1. the reaction Ti(N(CH3)2)2Cl2* + SiI3* → Ti(N(CH3)2)2Cl* + SiClI3* on Si/Ti-terminated Ti5Si3(0001): rev-vdW-DF2 (remark: this method puts whole depositions too far uphill; the program warned about an electronic state; an adsorbed state has a lower form, perhaps behind a barrier; a pose with a barely broken bond is lower) reaction energy (each species adsorbed separately) 2.12 eV